First-principles data

formula; symmetry; system; method; remark; result
Ga8Te3Se5; Cm; -; DFT (LDA); -; calculated band gap 0.4 eV
Cs2 Cu2 S1 Se1(0 1 0) surface; Amm2; 8.0 Å thick film; r2SCAN+SOC; doubtful: it includes the strain energy of another functional's geometry; surface energy 0.3 J/m²
LaYS2; R-3m; -; hybrid DFT (HSE06); -; calculated band gap 0.0 eV
TaNb2W3; P4/mmm; (110) surface, 4.5 Å film; DFT (r2SCAN); -; surface energy 3.0 J/m²
Cd3 S2 Te1(0 1 0) surface; Imm2; 19.3 Å thick film; DFT-PBEsol; -; surface energy 0.4 J/m²
Cu3 Ga2 Sc1; P63/mmc; -; DFT-PBEsol; -; bulk modulus 121 GPa
Pt4 S10 Sn1; C2/m; neutral S vacancy (V_S) (site 1 of 5), supercell size: 30 atoms, reference: pure elements; r2SCAN+D3(BJ); -; formation energy 2.4 eV
Ba2 Bi2 Sr1; P-3m1; -; DFT (LDA); -; formation energy -0.9 eV per atom
As1 La2 Pt1(1 1 0) surface; Cmcm; 8.1 Å thick film; WC; -; density of states within about 0.2 eV of the Fermi level 0.724 states/eV per atom
YScPd2; Fm-3m; -; SevenNet-l3i5 (machine-learned potential); -; "elastic constant C11 124.5 GPa; elastic constant C12 85.35 GPa; elastic constant C44 -204.1 GPa"
Fe5 Pd1 Pt4(1 1 0) surface; P4/mmm; 7.6 Å thick film; hybrid DFT (HSE06); doubtful: it includes the strain energy of another functional's geometry; surface energy 1.9 J/m²
Al1 Ba2 Bi1 O6; Fm-3m; W incorporated on the Bi sublattice (W_Bi), on 1 of 4 sublattice sites; hybrid DFT (HSE06); -; "calculated widest gap near the Fermi level 1.152 eV; calculated gap between filled and empty levels 0.000 eV"
Fe4 Pt1 Re3; Fmm2; -; DFT-PBEsol; -; formation energy -0.1 eV per atom
Hg1 S1 Te4 Zn4; R3m; -; Stillinger-Weber (force field); -; "elastic constant C44 20.50 GPa; Poisson's ratio (Hill average) 0.340; longitudinal speed of sound in a polycrystal 3.821 km/s; transverse speed of sound in a polycrystal 1.879 km/s; elastic Debye temperature 208.6 K"
Cu3Sn; P63/mmc; (11-20) surface, 11.0 Å film; hybrid DFT (HSE06); doubtful: it includes the strain energy of another functional's geometry; surface energy 1.2 J/m²
Al1 Ga3 N2 P2; R3m; -; rMGGAC; -; density of states within about 0.4 eV of the Fermi level 0.040 states/eV per atom
chalcopyrite ZnGeN2; -; -; DFT (r2SCAN); -; hole mass (harmonic mean over directions) 0.446 m_e
Re2 S1 Se3; P-1; Sb incorporated on the Se sublattice (Sb_Se) (site 2 of 3), on 1 of 18 sublattice sites; rVV10; -; substitution energy 1.7 eV
Al2 Ga2 Rh3(0001) surface; R-3m; 6.7 Å thick film; hybrid DFT (HSE06); doubtful: it includes the strain energy of another functional's geometry; surface energy 1.3 J/m²
O10 Sr1 V4; P-1; Ni incorporated on the vanadium sublattice (Ni_V) (site 3 of 4), on 1 of 8 sublattice sites; r2SCANh; -; "calculated gap between filled and empty levels 1.241 eV; net spin moment of the cell 5 μB; largest spin moment on one atom 1.720 μB"
In1 Sb3 Se6(0 1 0) surface; P21/m; 4.1 Å thick film; DFT (LDA); -; calculated band gap 1.1 eV
MnTe2S6; C2/m; sheet, 1 layer; rVV10; -; net magnetic moment 0.3 μB per atom
N5 Ta4; -; (100) slab, roughly 14 angstroms thick; optPBE-vdW; -; density of states within about 0.2 eV of the Fermi level 0.307 states/eV per atom
B1 Ni2(1 1 0) surface; Fm-3m; 8.5 Å thick film; DFT (r2SCAN); -; "mean distance to the nearest neighbour 2.045 Å; distance between the film's outermost nuclei 6.723 Å; shortest distance between two atoms 2.019 Å"